Calculated properties

| Crystal | Symmetry | Case | Functional | Remark | Result | observed |
|---|---|---|---|---|---|---|
| HfTaCN | R3m | neutral Hf-on-Ta antisite, 28-atom cell | DFT (PBEsol) | - | D(E) averaged from about 0.4 eV below to about 0.4 eV above EF 0.272 states/eV per atom | - |
| Ti2CrN3 | I4/mmm | (110) surface, 4.2 Å film | DFT (LDA) | - | work function φ 3.3 eV | - |
| (11-20)-oriented BaPtSb surface | P-6m2 | 11.5 Å slab | DFT (PBE) | - | γ_surf 0.7 J/m^2 | - |
| SrCaCu10 | P6/mmm | neutral H at an interstitial site (H_i), supercell size: 36 atoms | DFT (PBE) | - | maximum displacement of a host atom from its unrelaxed position 0.065 Å | - |
| Bi2Sb4Se6Te3 | - | sheet | HSE06@PBE | - | electron affinity 4.6 eV | - |
| TiGeO4 | Cmmm | (010) surface, 9.8 Å film | HSEsol | - | electron affinity 6.4 eV | - |
| HfSiO4 | Cmmm | Ga substituting for Si, 1 in 4 | DFT (PBEsol) | - | substitutional energy 3.3 eV | - |
| InGa2Al3N6 | P3m1 | neutral Al interstitial (Al_i), supercell size: 48 atoms, reference: pure elements | PET-OMat-S (machine-learned potential) | - | E_form 5.2 eV | - |
| rock-salt PbTe | Fm-3m | - | PET-OMat-S (machine-learned potential) | - | polycrystalline shear modulus in the Voigt-Reuss-Hill approximation 17.68 GPa; Hill-averaged Young's modulus 45.80 GPa; C11 90.25 GPa; C12 10.86 GPa; C44 9.57 GPa; isotropic Poisson ratio (VRH) 0.295 | shear modulus 22 GPa (cubic, polycrystal, 293 K), Young's modulus 56.9 GPa, C11 107.95 GPa (single crystal, 303.2 K), C12 7.64 GPa (single crystal, 303.2 K), C44 13.43 GPa (rock salt, 300 K), Poisson's ratio 0.26 |
| SnPtS2Se2 | Pm | sheet, 1 layer | HSE06@PBE | doubtful | E_vac − E_VBM 6.4 eV | - |
| BiSbSeTe2 | R3m | sheet, layer number N = 1 | DFT (LDA) | doubtful | electron affinity 4.8 eV | - |
| Sn2ZrTiO6 | R3m | - | MACE-MPA-0 (machine-learned potential) | - | bulk modulus B0 97 GPa | - |